rhombohedral MoSiC₂ (R3m); LDA; density of states within about 0.4 eV of the Fermi energy: 0.473 states/eV per atom
monoclinic Bi₂Sb₂Se₃Te₃ (Cm), Pb dopant on a Bi site (PbBi) (next to 6 Se), on 1 of 6 sublattice sites; LDA; calculated largest E_g near the Fermi energy: 0.272 eV; calculated gap between the highest occupied and lowest unoccupied levels: 0.000 eV